Simulation summary

Calculations on the YZn (110) [Pm$\bar{3}$m]/CuBSe$_{2}$ (110) [I$\bar{4}$2d] interface with r2SCAN+rVV10 yield a minimum interfacial distance of 2.12 Å and an interfacial dipole of -0.624 eV.